Calculated properties

Calculations on P substituting for Al at the Σ3 (112)[1-10] symmetric tilt grain boundary in CsCl-type IrAl (substituting on the most compressed Al site, one solute atom per 0.88 nm²) with r²SCAN (remark: not checked against measurements) yield a segregation energy from a substitutional site in bulk IrAl (negative if bound) of -0.80 eV.